Mo(321) with adsorbed Mo(CO)
functional: rev-vdW-DF2
nearest-neighbor distance from adsorbate Mo to surface Mo: 2.50 angstrom
minimum bond length from adsorbed-species carbon to surface molybdenum: 2.15 angstrom
minimum bond length from adsorbed-species oxygen to surface molybdenum: 2.16 angstrom
molybdenum–carbon bond length in the adsorbate: 2.11 angstrom
carbon–oxygen bond length in the adsorbate: 1.40 angstrom

Mo<sub>2</sub>N(001) slab (β phase, Mo/N termination) with MoO<sub>2</sub>(HBr)(NH) adsorbed
functional: rev-vdW-DF2
remark: some starts fell apart, so it may be short-lived
nearest-neighbor distance from adsorbate Mo to surface Mo: 2.65 angstrom
minimum bond length from adsorbed-species nitrogen to surface molybdenum: 2.03 angstrom
minimum bond length from adsorbed-species oxygen to surface molybdenum: 2.01 angstrom
molybdenum–bromine bond length in the adsorbate: 3.03 angstrom
bromine–hydrogen bond length in the adsorbate: 1.49 angstrom
molybdenum–nitrogen bond length in the adsorbate: 1.93 angstrom